With DFT-PBE, we obtain for the ZnHfO₃(112̄0) surface [R3c] (thickness t = 5.3 Å) (remark: doubtful: it includes the strain energy of another functional's geometry) a surface energy of 1.39 J/m2.

With DFT-r2SCAN, we obtain for a (010) slab of Sc₂Pt₃Si₂ (~13 Å thick, outermost Sc replaced by Hf) a work function of 4.24 eV.